DFT results

A pair made of a vacancy on the O sublattice and C replacing O (VO–CO) in monoclinic zirconia (space group P2_1/c) (charge -1, spin 1/2, on the O site with 4 Zr at a mean 2.21 Å and the O site with 3 Zr at a mean 2.09 Å, about C1 symmetry, nucleus: Zr with 5 O at 2.11 to 2.20 Å and 1 C at 2.12 Å, 4.15 Å from the atom with the most spin) was studied in DD-PBE0 on HSE06 geometries (remark: hardly checked against measurements for such a metal; the orbital term is left out, and may be large; the isotropic part lacks core polarization), where its ⁹¹Zr anisotropic hyperfine coupling constant b (A∥ = a + 2b) equals -5.25 MHz.
Within DD-PBE0 on HSE06 geometries, a zirconium–oxygen divacancy (VZr–VO) in HZO (HfZrO4) (space group Pc) (polar orthorhombic phase, Hf and Zr in alternate (001) planes, charge -1, spin 1/2, on the O site with 1 Hf and 2 Zr at a mean 2.11 Å, about C1 symmetry, nucleus: Zr with 7 O at 2.07 to 2.27 Å, 3.79 Å from the atom with the most spin) (remark: this charge is never the stable one; the isotropic part lacks core polarization) is found to have a ⁹¹Zr anisotropic hyperfine coupling constant b (A∥ = a + 2b) of -1.30 MHz.